formula	case	method	closest nonbonded contact between adsorbate Hf and surface Cl [Å]	maximum adsorption-induced Hf–Cl bond length change [Å]
HfCl₄ on Si(111) terminated by one Cl atom per surface Si atom	coverage 0.87 per nm², intact	r2SCAN+rVV10	4.36	0.003